Simulation summary

## (010)-oriented SbGaS<sub>2</sub>Te surface [Cc, #9], 9.3 Å thick
N12 results
remark: doubtful: it includes the strain energy of another functional's geometry
surface energy: -0.01 J m⁻²

## (001)-oriented Nb<sub>10</sub>Mo surface [C2/m, #12], 12.3 Å thick
r2SCAN+SOC results
remark: doubtful: it includes the strain energy of another functional's geometry
surface energy: 2.52 J m⁻²

## (10-10)-oriented In<sub>2</sub>Au<sub>2</sub>Sn surface [P-3m1, #164], 11.9 Å thick
r2SCAN meta-GGA results
surface energy: 0.79 J m⁻²

## (010)-oriented In<sub>2</sub>AlAs<sub>3</sub> surface [Imm2, #44], 6.3 Å thick
DFT (PBEsol) results
surface energy: 0.63 J m⁻²

## (111)-oriented YbPb<sub>3</sub> surface [Pm-3m, #221], 11.1 Å thick
r2SCAN+SOC results
remark: doubtful: it includes the strain energy of another functional's geometry
surface energy: 0.45 J m⁻²

## Al3B2As5 [Imm2], (100) surface, 5.6 Å film
PBEsol+D3 results
remark: doubtful: it includes the strain energy of another functional's geometry
surface energy: 1.10 J m⁻²

## (100)-oriented NbW<sub>4</sub>Mo surface [C2/m, #12], 3.9 Å thick
r2SCAN meta-GGA results
surface energy: 3.54 J m⁻²

## Ti2MoNi [P4/mmm], (110) surface, 6.6 Å film
EAM (force field) results
surface energy: 1.70 J m⁻²

## (110)-oriented CrCoB surface [Fmmm, #69], 7.1 Å thick
r2SCAN meta-GGA results
remark: doubtful
surface energy: 2.66 J m⁻²

## (110)-oriented Ba<sub>2</sub>CaSeO<sub>6</sub> surface [Fm-3m, #225], 11.5 Å thick
SevenNet-l3i5 (machine-learned potential) results
surface energy: 1.05 J m⁻²

## ScAgTe2 [P-421m], (101) surface, 15.1 Å film
PET-OMat-S (machine-learned potential) results
surface energy: 0.35 J m⁻²

## CdHg2STe2 [Cmc21], (100) surface, 13.3 Å film
MS2 results
remark: doubtful: it includes the strain energy of another functional's geometry
surface energy: 0.13 J m⁻²

## (100)-oriented YRh<sub>2</sub>Zn<sub>2</sub> surface [P4/mbm, #127], 10.8 Å thick
HSE06 hybrid DFT results
remark: doubtful: it includes the strain energy of another functional's geometry
surface energy: 1.79 J m⁻²

## (11-20)-oriented CuAl<sub>4</sub> surface [R-3m, #166], 11.2 Å thick
HISS results
remark: doubtful: it includes the strain energy of another functional's geometry
surface energy: 1.09 J m⁻²

## (010)-oriented wolframite-type GaNbO<sub>4</sub> surface, 5.6 Å thick
DFT (PBEsol) results
remark: doubtful: the cells may differ in a second way, such as a distortion that only some of them made, so their differences needn't come from the stated change
surface energy: 0.61 J m⁻²

## (010)-oriented ordered Cd<sub>0.6</sub>Hg<sub>0.4</sub>S<sub>0.8</sub>Te<sub>0.2</sub> surface [Imm2, #44], 8.5 Å thick
vdW-DF2 results
remark: doubtful: it includes the strain energy of another functional's geometry
surface energy: 0.30 J m⁻²